Simulation summary

Sc₈As₃PSe₄ (space group R3̄m, #166), chlorine dopant on a selenium site (site 1 of 2), 1-in-8 replacement by MS-PBEl (remark: doubtful: it includes the strain energy of another functional's geometry) => substitution energy E_sub 0.8 eV
Zr₃Pd₄ intermetallic (space group R3̄, #148), zinc dopant on a palladium site (site 2 of 3), 1-in-16 replacement by rev-vdW-DF2 (remark: doubtful: it includes the strain energy of another functional's geometry) => substitution energy E_sub 0.9 eV
wolframite-type MgWO4 (space group P2/c), Rh substituting for Mg, 1 in 4 by HSE06 => substitution energy E_sub 5.5 eV
Lu4Zr3O12 (space group P-1), Hf substituting for Zr (site 2 of 2), 1 in 6 by PBEsol => substitution energy E_sub -0.1 eV
Nb₂Pt₉Au intermetallic (space group P4/mmm, #123), titanium dopant on a niobium site, 1-in-8 replacement by PET-MAD-S 1.6 (machine-learned potential) => substitution energy E_sub -1.0 eV
magnesium boride MgB₇ (space group C2/m, #12), beryllium dopant on a magnesium site (2-fold site), 1-in-8 replacement by PET-OMat-S+D3(BJ) (machine-learned potential) => substitution energy E_sub 1.7 eV
K₂Pb₂AsSb (space group P3m1, #156), bismuth dopant on an antimony site, 1-in-4 replacement by PBEsol+D3(BJ) (remark: doubtful: it includes the strain energy of another functional's geometry) => substitution energy E_sub 0.2 eV
TiAgZnIn intermetallic (space group P4mm, #99), tin dopant on an indium site, 1-in-8 replacement by r²SCAN+D3(BJ)-ATM => substitution energy E_sub 0.2 eV